HSE06 run on Ba₃SrPd₄Te₄ (C2, no. 5), +0.75% equibiaxial strain in (010) finished: theoretical Eg^dir = 0.812 eV
HISS+SOC run on ordered Hf₀.₈Zr₀.₂Se₂, two-dimensional (2D) nanosheet finished: theoretical Eg^dir = 2.293 eV